When an ordered monolayer of the phosphonic acid C11H23O3P (R-PO(OH)2 → RPO3H* + ½ H2, R = undec-10-enyl) on (111) face of bare silver (surface density 3.47 molecules per nm², 1 in each cell) is calculated with rev-vdW-DF2 (remark: this kind of calculation missed its lab check), the monolayer thickness d between the uppermost atoms of the uncoated substrate and of the molecules, neglecting H is 11.6 Å.
We ran rev-vdW-DF2 on an ordered monolayer of the carboxylic acid C12H24O2 (R-COOH → RCOO* + ½ H2, R = undecyl) on (111) face of bare aluminum (surface density 3.63 molecules per nm², 1 in each cell) (remark: this kind of calculation missed its lab check) and found that its monolayer thickness d between the uppermost atoms of the uncoated substrate and of the molecules, neglecting H is 12.3 Å.